Simulation summary

According to PET-OMat-S (machine-learned potential), HfTa2W8 (C2/m) (+1.5% uniaxial strain along [001], other dimensions held) has an energy relative to the unstrained cell of 4.300 meV/atom and a uniaxial stress, positive in tension of 5.336 GPa.

According to PBEsol, SrRuFeO6 (P-31c) (-1.5% biaxial strain in the (0001) plane) (remark: doubtful: two programs disagree under PBEsol) has an energy relative to the unstrained cell of 4.800 meV/atom.

At the WC level, PtS (P42/mmc) (-0.75% biaxial strain in the (001) plane) shows an energy relative to the unstrained cell of 1.103 meV/atom and a mean in-plane stress, positive in tension of -1.194 GPa.

At the r2SCAN level, cubic perovskite RbCaH3 (+2.4% biaxial strain in the (001) plane) shows an energy relative to the unstrained cell of 3.516 meV/atom and a mean in-plane stress, positive in tension of 1.342 GPa.

At the PBEsol level, MgHfN2 (P3m1) (-1% biaxial strain in the (11-20) plane) shows an energy relative to the unstrained cell of 2.951 meV/atom and a mean in-plane stress, positive in tension of -3.902 GPa.

According to MEAM (force field), fcc Ni (-1.5% uniaxial strain along [111]) has an energy relative to the unstrained cell of 2.500 meV/atom and a uniaxial stress, positive in tension of -4.898 GPa.

At the PBEsol level, Pt2SnGeSe2 (P21) (-1.5% biaxial strain in the (001) plane) shows an energy relative to the unstrained cell of 7.782 meV/atom and a mean in-plane stress, positive in tension of -4.286 GPa.

According to r2SCAN, Ba2RhPdSn4 (Amm2) (-1.5% biaxial strain in the (100) plane) has an energy relative to the unstrained cell of 2.878 meV/atom and a mean in-plane stress, positive in tension of -1.143 GPa.